| Compound | Symmetry | Functional | Result |
|---|---|---|---|
| Cs$_2$CuVSe$_4$ | Fddd, No. 70 | r²SCAN+rVV10 | size of the Cu NMR quadrupolar coupling C$_Q$ 5.83 MHz; highest pure quadrupole resonance frequency of copper 3.04 MHz; electric field gradient (EFG) V$_{zz}$ at vanadium nuclei 0.62 ×10²¹ V/m²; V quadrupolar asymmetry parameter η$_Q$ 0.70; size of the V NMR quadrupolar coupling C$_Q$ 0.777 MHz; highest pure quadrupole resonance frequency of vanadium 0.158 MHz |
| (NH4)2NaInF6 | Fm-3m | DFT (r2SCAN) | average Bader volume of Na 7.1 Å^3; average Bader volume of In 11.0 Å^3; average Bader volume of N 14.0 Å^3; average Bader volume of H 2.5 Å^3; average Bader volume of F 15.2 Å^3 |